Computed values

An O atom (bonded to 3 In; 2.69 Å from the defect) at an O vacancy (charge 0; the missing O was bonded to 4 In; nearest metals In at 1.8 Å, In at 2.2 Å, In at 2.3 Å, In at 2.5 Å and In at 3.7 Å) in non-crystalline In–Ga–Zn oxide with [In]:[Ga]:[Zn] = 5:1:3 was studied in r2SCAN (remark: not checked against measurements; a learned potential made the glass; with the core hole its sign may differ), where its initial-state O 1s binding energy relative to the average for oxygen in the defect-free film equals -0.28 eV and its initial-state chemical shift of the O 1s XPS binding energy from the same atom's defect-free value equals 0.30 eV. Within r2SCAN+rVV10, tetragonal (P42/nmc) ZrO2 with Gd on 12.5% of the cation sites, Ti on 6.25% of the cation sites and compensating vacancies on 3.12% of the O sites (stress-free, one quasi-random Zr26Gd4Ti2O62 cell) (remark: the tetragonal cell is distorted, and is tetragonal only on average) is found to have a mass density ρ of 6.266 g/cm^3. Within RPBE on PBEsol geometries, Fe_Cu at the 1/2⟨110⟩ edge dislocation in Cu (Fm-3m) (Burgers vector b = 1/2⟨110⟩, ξ = ⟨112⟩, glide on (111), linear defect density of 1 per 8.7 Å) (remark: the same calculation in r2SCAN missed its lab check; only the best place tried, as it's hardly bound or is repelled) is found to have a defect–dislocation interaction energy, with attraction counted as positive of -0.01 eV. an isolated slab with 6 metal-atom layers built from bulk non-polar Pbcn Hf0.5Zr0.5O2 in the (100) orientation (clean slab, Hf and Zr on alternating planes, indexed to a 4.9 × 5.7 × 5.2 Å bulk cell) was studied in r2SCAN on r2SCAN+rVV10 geometries (remark: not checked against measurements), where its surface energy (mean of both faces) equals 2.04 J/m², its energy with respect to the bulk monoclinic (P21/c) phase equals 735.3 meV per cation, its bulk energy difference ΔE, parent phase minus monoclinic (P21/c) phase equals 107.4 meV per cation and its absolute vacuum-level difference between the two surfaces equals 0.00 eV. Within ωB97M-V/SMD//B3LYP-D4, the aqueous reaction with reactants H2O2 and GeF(OH)3 and products HF and Ge(OH)3(OOH) (in pure water, 1 M undissociated molecules, continuum solvation only) (remark: checked against only a few measurements; the continuum hydrates HF too weakly) is found to have a reaction free energy at 25 °C of 43.3 kJ mol⁻¹ and a ΔE_rxn (electronic) of 40.0 kJ mol⁻¹. Cr on Hf's site in monoclinic HfO2 (P21/c) (charge -1, spin 3/2, about C1 symmetry, nucleus: O with 3 Hf at 2.07 to 2.12 Å, 2.75 Å from the atom with the most spin) was studied in r2SCAN on HSE06 geometries, where its quadrupolar coupling constant χ of oxygen-17 equals 2.00 MHz and its ∫(ρ↑ − ρ↓) dV over the atom's Voronoi cell equals 0.017 electrons. Within optB88-vdW//r2SCAN+rVV10, H2 adsorbed on amorphous SiO2 with 4.1 OH per nm², carrying the product of O-H* + RuCpEt(CO)2 → O-Ru(C5H5)(CO)2* + C2H6 (supercell area of 1.45 nm²) (remark: not checked against measurements; one patch of a glass that a learned potential made; the precursor's own reaction is doubtful; the slab has a lower form) is found to have an adsorption energy of the intact molecule, negative when bound of -0.11 eV. substitutional Mo on the Al site at the Σ3 (112)[1-10] symmetric tilt grain boundary of CsCl-type NiAl (solute coverage of one atom per 0.80 nm²) was studied in RPBE (remark: not checked against measurements), where its E_seg at the most stable segregation site, relative to a substitutional site in bulk NiAl (negative if bound) equals -0.22 eV. Within PBEsol on r2SCAN geometries, the intrinsic stacking fault on (111) in InP (F-43m) (under 3% tensile strain along the plane's normal, counting the work against that constant stress) (remark: not checked against measurements) is found to have a fault energy per unit area of 15.8 mJ/m². gaseous Ru(C6H6) (name: (benzene)ruthenium) was studied in B2GP-PLYP-D3(BJ)//ωB97X-D3(BJ) (remark: not checked against measurements), where its VIE equals 6.42 eV, its adiabatic ionization energy equals 6.37 eV, its vertical electron affinity (VEA) equals 0.43 eV, its EA (adiabatic) equals 0.48 eV and its E(neutral) − E(anion) at the anion's equilibrium geometry equals 0.44 eV. The chlorine–vacancy pair moving on the oxygen sublattice in alpha-Al2O3 (R-3c) (path: the lowest for long-range travel within one plane, charge +1) was studied in r2SCAN (remark: a rival form or path lies close; a doubtful electronic state; not checked against measurements), where its migration barrier at a hydrostatic volumetric strain of -1.5% equals 4.937 eV, its migration barrier at a hydrostatic volumetric strain of +1.5% equals 4.701 eV, its hopping barrier for (001) biaxial strain of -2% equals 5.160 eV, its hopping barrier for (001) biaxial strain of +2% equals 4.421 eV, its activation energy for migration in the most favorable orientation, uniaxially stressed along [100] to -1% strain equals 4.870 eV and its activation energy for migration in the most favorable orientation, uniaxially stressed along [100] to +1% strain equals 4.706 eV. Within DD-PBE0 on HSE06 geometries, an arsenic vacancy defect in zinc-blende GaAs (F-43m) (charge 0, spin 1/2, about Cs symmetry, nucleus: As with 4 Ga at 2.45 to 2.46 Å, 6.28 Å from the atom with the most spin, mean of 2 alike) (remark: this charge is never the stable one; rough, as it's sensitive to the k-mesh) is found to have a ⁷⁵As nuclear quadrupole coupling constant of 8.16 MHz. Within harmonic transition-state theory on optB88-vdW//rev-vdW-DF2, Al(acac)* → Al* + acac* on the Ru(10-15) surface (acac: acetylacetonate) (remark: the same calculation in rev-vdW-DF2 missed its lab check on barriers; the barrier may be too low, as DFT didn't follow the whole path) is found to have a decadic logarithm of the forward rate coefficient in s⁻¹ at 200 °C of 0.8, a decadic logarithm of the forward rate coefficient in s⁻¹ at 300 °C of 3.0, a decadic logarithm of the forward rate coefficient in s⁻¹ at 400 °C of 4.4 and a log10 of the reverse reaction rate per site in s⁻¹ at unit coverages and 300 °C of 6.3. The reaction C4H9S* → C4H8 + SH* at a full inhibitor layer of butanethiol (bound by BuSH → C4H9S* + ½ H2; 6.1 per nm²) on clean Co(0001) (supercell area of 1.47 nm²) was studied in RPBE//r2SCAN+rVV10 (remark: r2SCAN+rVV10 missed its lab check on layers' densities and losses), where its ΔE_rxn (adsorbed products) equals 0.39 eV, its ΔE_rxn to the separated products equals -0.11 eV and its byproduct desorption energy, E_des equals -0.50 eV. Within r2SCAN, Mg-doped wurtzite ZnO with Mg on 16.7% of cation sites ((0001) film, εxx = εyy = 0%, single SQS cell (Zn40Mg8O48)) (remark: the same calculation in r2SCAN+rVV10 missed its lab check) is found to have an ion-clamped dielectric constant perpendicular to c of 3.93 and an optical dielectric constant along the c-axis of 4.00. Within r2SCAN+rVV10, SiH(NMe2)3 adsorbed on bare Ti(0001) (coverage 0.84 per nm², reacted: split into SiC6H17N3 (on Ti) and 2 × H (on Ti), 1 Si-H and 1 C-H bonds opened) (remark: this method missed its lab check; the slab's magnetism is unchecked; the slab's magnetism is probably much exaggerated; other products may be lower) is found to have an adsorption energy of the reacted state relative to the gas-phase molecule (negative if exothermic) of -4.00 eV. Si randomly substituted for Ni in NiSi (Pnma) (6.2 defects per 100 lattice sites, i.e. 12% of the Ni sublattice, static lattice, directionally averaged) was studied in LDA + Kubo-Greenwood on PBEsol geometries (remark: not checked against measurements; a cell changed shape, which a film might not allow), where its residual (zero-temperature) resistivity equals 77.6 μΩ·cm and its ratio of residual resistivity ρ0 to defect content equals 12 μΩ cm per % of sites. An O atom (bonded to 3 Ga at 1.86 to 1.92 Å) (the 2nd highest in coupling of 3 such) in amorphous Ga-Zn-O with Ga:Zn = 5:1 (no defects, quench #2) was studied in r2SCAN with semicore states (remark: such values missed their lab check; a learned potential made the glass), where its ¹⁷O NMR quadrupolar coupling parameter C_Q equals 5.35 MHz. Within LAK on r2SCAN geometries, an O atom (bonded to 4 In; 3.61 Å from the defect) at an O vacancy (charge +2; the missing O was bonded to 3 In; nearest metals In at 2.1 Å, In at 2.1 Å, In at 2.3 Å, In at 3.5 Å and In at 3.6 Å) in non-crystalline In2O3 (remark: such values missed their lab check; a learned potential made the glass; includes a lasting rearrangement of the glass; the sign means little, as η is near 1) is found to have a ¹⁷O NMR quadrupolar coupling parameter C_Q of -2.09 MHz. Oxygen-site fluorine in A-type La2O3 (charge 0, spin 1/2, on the O site with 6 La at a mean 2.73 Å, about C3v symmetry, nucleus: La with 7 O at 2.31 to 2.76 Å, 3.97 Å from the atom with the most spin, mean of 3 alike) was studied in HSE06 (remark: hardly checked against measurements for such a metal; this charge is never the stable one; the defect's images may have set the spin's place; the orbital term is left out, and may be large; the isotropic part lacks core polarization), where its lanthanum-139 principal hyperfine constant closest to zero equals 13.9 MHz, its intermediate-magnitude principal value of the ¹³⁹La hyperfine tensor equals 14.3 MHz and its principal ¹³⁹La hyperfine coupling of largest magnitude equals 15.0 MHz. Si3Ge (P-4m2) doped with gallium to 7.5×10²⁰ cm⁻³ (2.08% of the silicon sites) (ordered alloy, periodic array of neutral dopants, site beside 2 Si and 2 Ge, at the undoped r2SCAN lattice, site symmetry mm2, no spin-orbit coupling) was studied in TASK on r2SCAN geometries (remark: the same calculation in HSE06 missed its lab check; another form is close in energy, and other methods may prefer it), where its calculated shift in bandgap energy from the undoped to the doped crystal (host-like band edges) equals -0.055 eV. Within rev-vdW-DF2//r2SCAN+rVV10, the etch step (*Si)2(*SiH)GeF + HF(g) → (*Si)(*SiH)GeF2 + *SiH (HF breaking the Ge-Si back bond; Ge in place of the reacting Si atom) on H-terminated Si(100)-(2×1), one H per dimer atom (cell area 1.18 nm²) (remark: r2SCAN+rVV10 missed its lab check on barriers) is found to have an activation barrier relative to the adsorbed state of 1.77 eV, a relative energy of the transition state, with the separated reactants as zero of 1.26 eV and a reverse barrier of 1.25 eV. wurtzite GaN with Ca on 16.7% of the cation sites and Ta on 8.33% of the cation sites (stress-free, one quasi-random Ga36Ca8Ta4N48 cell) was studied in HSE06 (remark: not checked against measurements), where its piezoelectrically stiffened longitudinal sound velocity along the c axis equals 6.69 km s⁻¹. Within transition-state theory with Eckart tunneling on PW6B95-D3(BJ)//ωB97X-D3(BJ), the gas-phase abstraction Cu(acac)2 + H → Cu(CH3C(O)CHC(CH2)O)(acac) + H2 (acac: acetylacetonate) (remark: not checked against measurements) is found to have a log₁₀[k∞(100 °C)/(cm³ molec⁻¹ s⁻¹)] of -12.9, a log₁₀[k∞(200 °C)/(cm³ molec⁻¹ s⁻¹)] of -12.4, a log₁₀[k∞(300 °C)/(cm³ molec⁻¹ s⁻¹)] of -12.0 and a log₁₀[k∞(400 °C)/(cm³ molec⁻¹ s⁻¹)] of -11.7. Within PBEsol, NaCl-type MgO with 1 Be substituted for Mg per 16 formula units ((001) thin film, +2% in-plane biaxial strain, Cm symmetry) (remark: not checked against measurements) is found to have a frequency of the lowest optical mode at Γ in the 32-atom cell without LO-TO splitting of 177 cm^-1 and a highest optical phonon frequency at q = 0 (32-atom cell, no non-analytical correction) of 700 cm^-1. An O atom (neighbours In at 2.13 Å (which has 5 O), In at 2.14 Å (5 O), In at 2.16 Å (5 O), In at 2.22 Å (6 O)) in amorphous In-Ga-Zn oxide (In:Ga:Zn = 10:1:1) (defect-free, quenched sample 3, rearranged to a lower form, 1 eV broadening, energy scale calibrated to ZnO's measured peak) was studied in LAK with a full core hole on r2SCAN geometries (remark: such values missed their lab check; a learned potential made the glass), where its X-ray absorption onset E_onset at the O K edge (0.25 Mb criterion) equals 531.47 eV, its center of mass of the O K-edge XAS spectrum between 528 and 548 eV equals 538.70 eV, its O K-edge NEXAFS peak position (1st of 4) equals 533.3 eV, its position of the 2nd of 4 oxygen K-edge absorption peaks equals 536.0 eV, its photon energy at the 3rd of 4 O K-edge absorption maxima equals 540.2 eV and its O K-edge XAS peak position (4th of 4 peaks) equals 545.8 eV. Within r2SCAN-D4//ωB97X-D3(BJ), the gas-phase electron-impact dissociative ionization MoFCl4 + e⁻ → F⁺ + MoCl4 + 2e⁻ (remark: not checked against measurements) is found to have a thermochemical threshold at 0 K of 21.10 eV. Cr2Ti (Fd-3m) was studied in r2SCAN + SOC (remark: not checked against measurements), where its Sharvin conductance per unit area through the (001) plane equals 0.558 ×10¹⁵ S/m², its Sharvin conductance per unit area through the (110) plane equals 0.570 ×10¹⁵ S/m², its Sharvin conductance per unit area through the (111) plane equals 0.568 ×10¹⁵ S/m² and its average Sharvin conductance per unit area over all plane orientations equals 0.569 ×10¹⁵ S/m². Within HSE06-D3(BJ)//r2SCAN+rVV10, a neutral Ga atom on Ge's site in (2×1) phase of H-covered Ge(001) (surface supercell of 1.28 nm²) (remark: r2SCAN+rVV10 missed its lab check) is found to have a ΔE(9→top), negative when favorable of 0.22 eV, a segregation energy to the 2nd atomic layer from the 9th (negative = energetically favored) of 0.15 eV, an E(layer 3, between dimer rows) − E(layer 9) of -0.12 eV, a ΔE(9→3) under a dimer row, negative when favorable of 0.29 eV, a ΔE(9→4) between dimer rows, negative when favorable of -0.03 eV and an E_seg(9→4), site below a dimer row, negative = favourable of 0.19 eV. Mo((CH3)3CN)2(CH3NCH2)(N(CH3)2) adsorbed on Mo(111) was studied in rev-vdW-DF2 (remark: this method missed its lab check), where its ΔEf [Mo(s), CH4(g), NH3(g), H2(g) reference] equals 5.47 eV. the hcp Ru(0001) / Al-terminated Cmmm Al2Ti(001) junction (lower crystal first, 15:4 ratio of surface cells, max. strain 1.8%, 13° between close-packed directions of adjacent crystals) was studied in RPBE (remark: the same calculation in r2SCAN missed its lab check; an idealized interface), where its W_adh, Al2Ti on Ru equals 3.46 J/m². Within RPBE ΔSCF on r2SCAN+rVV10 geometries, a surface Al atom (bonded to 6 Ru and Al, and to O of the adsorbate; 0.1 Å above the adsorbate-free surface's top heavy atom; one of 2 alike) beside intact adsorbed Si(OEt)4 on bare RuAl(110) (coverage 1.00 per nm²) (remark: its lab check passed, but had no case like this; its calibration, in a metal, may not carry over; at best metastable, as a reacted form is lower) is found to have a BE(Al 2p3/2) relative to the Fermi edge with single-line experimental calibration of 72.28 eV.